DFT results

With DFT (r2SCAN), we obtain for a H–Al defect pair (H$_{i}$–Al$_{Zr}$) in monoclinic zirconium dioxide [P2$_1$/c, #14] a binding energy (positive if they attract) (Al_Zr(0) + H_i(+1) → Al_Zr–H_i(+1)) of 0.45 eV, a binding energy (positive if they attract) (Al_Zr(-1) + H_i(+1) → Al_Zr–H_i(0)) of 0.73 eV and a binding energy (positive if they attract) (Al_Zr(-1) + H_i(-1) → Al_Zr–H_i(-2)) of 0.06 eV.

With r²SCAN with HSE06 band edges, we obtain for interstitial F (F$_{i}$) in Y(CN$_2$)F [P2$_1$/m, #11] (remark: further charges may be stable) a zero phonon line (electron capture at charge 0) of 3.41 eV, a relaxation energy (electron capture at charge 0) of 1.12 eV, a mean phonon energy (electron capture at charge 0) of 101 meV, a lower bound on the Huang Rhys factor (electron capture at charge 0) of 11.1, a classical barrier to nonradiative capture (electron capture at charge 0) of 1.16 eV and an emission peak if radiative (electron capture at charge 0) of 2.28 eV.

With DD-RSH-CAM, we obtain for interstitial Al in h-BN [P63/mmc] a transition level above valence band (-1/-2) of 6.13 eV and a transition level below conduction band (-1/-2) of 0.61 eV.

Calculations on La$_2$Si$_3$O$_9$(10-11) surface [P6$_3$/m, #176] (top layer SiO, then O, from the bulk band edges) with hybrid DFT (HSE06) yield an ionization energy of 7.46 eV.

With hybrid DFT (HSE06), we obtain for hexagonal perovskite Ba$_3$MgSb$_2$O$_9$(10-12) surface (top layer 2 O, then a half layer of Ba$_4$O$_2$, O, Sb and BaO, from the bulk band edges) an electron affinity of 1.79 eV.

With hybrid DFT (HSE06), we obtain for a Se vacancy (V$_{Se}$) in mercury zinc selenide (HgZn$_2$Se$_3$) [Cc, #9] (site 4a at 0.14 0.09 0.4) a transition level above valence band (+2/0) of 0.74 eV and a transition level below conduction band (+2/0) of 0.70 eV.

Calculations on a neutral Bi vacancy (V$_{Bi}$) in triclinic bismuth niobate (site 2i at 0.27 0.12 0.63, Bi-rich) with DFT (r2SCAN) yield a formation energy of 6.19 eV.

With r²SCAN+rVV10 with HSE06 band edges, we obtain for a Ga-on-Sn antisite (Ga$_{Sn}$) in magnesium gallium tin arsenide (MgGa$_2$SnAs$_4$) [I-42m, #121] a transition level above valence band (0/-1) of 0.03 eV and a transition level below conduction band (0/-1) of 1.14 eV.

With DFT (r2SCAN), we obtain for the (100) face of scandium cobalt silicide (Sc$_3$Co$_2$Si$_3$) [Cmcm, #63] (top layer Sc$_3$Co$_2$Si$_3$, then Sc$_3$Co$_2$Si$_3$) a moment within spheres of topmost atoms (Co) of 1.34 μB.

With DFT (r2SCAN), we obtain for tetragonal scheelite BVO(001) surface (top layer 2 O, then BiV, from the bulk band edges) an ionization energy of 7.40 eV.

Calculations on the (110) surface of C [Fd-3m] (ending in half a plane of C over C, from the bulk band edges) with DFT (r2SCAN) yield an electron affinity of 1.32 eV. Experiment gives it an electron affinity of 1.4 eV (diamond, single crystal, (110) face, oxygen-terminated surface, UPS).

With r²SCAN+rVV10 with HSE06 band edges, we obtain for a Ti vacancy (V$_{Ti}$) in FeOCl-type titanium nitride bromide a transition level above valence band (+2/-4) of 0.97 eV and a transition level below conduction band (+2/-4) of 0.63 eV.

With DFT (r2SCAN), we obtain for the (110) surface of Ag2In2SiS6 [Cc] (ending in S over Si and, on the other side, ending in 2 Ag over 2 S) a mean surface energy of 0.35 J/m² and a mean tensile surface stress averaged over directions of -0.1 N/m.

Calculations on Li at the Cd position (Li$_{Cd}$) in ordered Hg$_{0.5}$Cd$_{0.5}$Te [P-4m2, #115] (in the growth that favours it most) with r²SCAN+rVV10 with HSE06 band edges yield a formation energy with Fermi level in mid gap of 0.30 eV.

With DFT (r2SCAN), we obtain for the (101) face of barium magnesium fluoride (BaMg$_2$F$_6$) [P4/mmm, #123] (top layer a half layer of F, then F and MgF) a surface energy of 0.52 J/m².

With r²SCAN+rVV10 with HSE06 band edges, we obtain for an interstitial Ru atom (Ru$_{i}$) in zinc-blende indium(III) arsenide [F-43m, #216] (in the growth that favours it most) (remark: further charges may be stable) a formation energy with Fermi level at valence band top (charge +4) of 3.72 eV, a formation energy with Fermi level at valence band top (charge +3) of 3.34 eV, a formation energy with Fermi level at valence band top (charge +2) of 3.06 eV and a formation energy with Fermi level at valence band top (charge +1) of 3.11 eV.

Calculations on the (110) face of strontium tin selenide (Sr$_4$SnSe$_5$) [I4, #79] (top layer a half layer of SnSe, then SrSe) with r²SCAN+rVV10 yield an outer atoms move out from slab middle (Sn) of -0.26 Å and an outer atoms move out from slab middle (Se) of -0.05 Å.

With hybrid DFT (HSE06), we obtain for interstitial H in Si2Se [Cmcm] (remark: further charges may be stable) a transition level above valence band (+1/-1) of 0.39 eV and a transition level below conduction band (+1/-1) of 0.12 eV.

With r²SCAN with HSE06 band edges, we obtain for a Sr vacancy (V$_{Sr}$) in tetragonal strontium hafnate [I4/mcm, #140] (remark: The perfect crystal gains by a distortion that a defect or a carrier set off in another calculation, so it is probably unstable at 0 K, and these numbers are for the undistorted form) a zero phonon line (electron capture at charge -1) of 4.68 eV, a relaxation energy (electron capture at charge -1) of 1.26 eV, a mean phonon energy (electron capture at charge -1) of 49 meV, a lower bound on the Huang Rhys factor (electron capture at charge -1) of 25.7, a classical barrier to nonradiative capture (electron capture at charge -1) of 2.31 eV and an emission peak if radiative (electron capture at charge -1) of 3.42 eV.

Calculations on the (101) surface of PbCrO(BO3) [Pnma] (ending in B over Pb) with r²SCAN+U yield an outer atoms move out from slab middle (B) of -0.52 Å.

With r²SCAN with HSE06 band edges, we obtain for As on S's site in LaS2 [Pnma] (site 4c at 0.39 0.25 0.14) (remark: further charges may be stable) a transition level above valence band (+1/-1) of 0.38 eV and a transition level below conduction band (+1/-1) of 0.92 eV.

Calculations on a vacancy–Sr defect pair (V$_{O}$–Sr$_{Hf}$) in hafnia (HfO$_2$) [Pca2$_1$, #29] with hybrid DFT (HSE06) (remark: the host may rearrange around Sr_Hf–v_O(+2); the host may rearrange around Sr_Hf(+2)) yield a binding energy (positive if they attract) (Fermi level at the host's own trapped hole's level) of 0.26 eV.

With DFT (r2SCAN), we obtain for a Schottky pair in KI (rock-salt) a formation energy (far apart and fully charged) of 2.01 eV.

With r²SCAN+rVV10 with HSE06 band edges, we obtain for a Sc-on-Cd antisite (Sc$_{Cd}$) in spinel CdSc$_2$Se$_4$ a transition level above valence band (+1/0) of 1.34 eV and a transition level below conduction band (+1/0) of 0.01 eV.

Calculations on S at the N position (S$_{N}$) in magnesium zirconium nitride (MgZrN$_2$) [I4$_1$/amd, #141] (in the growth that favours it most) with r²SCAN with HSE06 band edges yield a formation energy with Fermi level at valence band top (charge +1) of 0.55 eV and a formation energy with Fermi level at valence band top (charge 0) of 2.14 eV.

With DFT (r2SCAN), we obtain for monoclinic praseodymium aluminum borate(11-1) surface (top layer O, then 2 O) a surface energy of 0.95 J/m².

Calculations on the (001) face of bismuth ruthenium oxide (Bi$_2$RuO$_6$) [C2/m, #12] (top layer Bi, then O) with DFT (r2SCAN) yield a surface energy of 0.51 J/m².

With hybrid DFT (HSE06), we obtain for Fe$_2$BP$_3$O$_{12}$(10-11) surface [P6$_3$/m, #176] (top layer O (out of FePO$_2$), then O, FePO (out of FePO$_2$) and O, from the bulk band edges) an electron affinity of 4.59 eV.

With r²SCAN+rVV10, we obtain for the (101) face of neptunium tetrachloride (NpCl$_4$) [I4$_1$/amd, #141] (top layer Cl, then Cl and 2 Cl) a moment within spheres of topmost atoms (Np) of 2.80 μB.

With hybrid DFT (HSE06), we obtain for the (11-20) face of strontium bismuth oxide (SrBiO$_3$) [R3, #146] (top layer 2 O, then O, from the bulk band edges) an ionization energy of 5.93 eV.

With DFT (r2SCAN), we obtain for indium aluminum phosphide (In$_2$AlP$_3$) [I-4m2, #119] a volume of 23.9 Å³ per atom.

With DFT (r2SCAN), we obtain for the (110) surface of NaSbF6 [Fm-3m] (ending in 2 F over NaSbF2) a surface energy of 0.21 J/m².